First-principles data

Calculations on Sc<sub>2</sub>Ga<sub>2</sub>AlN<sub>5</sub> (space group R3m) with HISS yield a calculated band gap of 3.19 eV.

Calculations on Ta<sub>2</sub>NbIr (space group Fm-3m) with TPSS yield a calculated band gap of 0.00 eV.

Calculations on Na4SSe (space group R-3m) with r²SCAN yield a calculated band gap of 2.78 eV.

Calculations on Cs<sub>2</sub>HfF<sub>6</sub> (space group P-3m1) (using the Fr<sub>2</sub>HfF<sub>6</sub> cell parameters) with DD-r2SCANH yield a calculated band gap of 12.76 eV.